Simulation summary

Task: estimate the transition-state theory on ωB97M-V//r²SCAN+rVV10 result for the reaction O-H* + SiH(NMe2)3 → O-Si(NMe2)3* + H2 (SiH(NMe2)3 = tris(dimethylamino)silane) on methylated amorphous SiO2 (a model of SiOCH), with 2.8 Si-CH3 and 1.4 OH per nm² (1.45 nm² cell, gas at 10 Pa) (remark: r2SCAN+rVV10 missed its lab check on sticking probabilities; one patch of a glass that a learned potential made; the slab may have a lower form; with estimated vibrations).
Answer: common logarithm of the net per-site reaction rate in s⁻¹ at 150 °C, competition from other reactions ignored -15.3, common logarithm of the net per-site reaction rate in s⁻¹ at 250 °C, competition from other reactions ignored -13.0, common logarithm of the net per-site reaction rate in s⁻¹ at 350 °C, competition from other reactions ignored -11.4 and common logarithm of the net per-site reaction rate in s⁻¹ at 450 °C, competition from other reactions ignored -10.3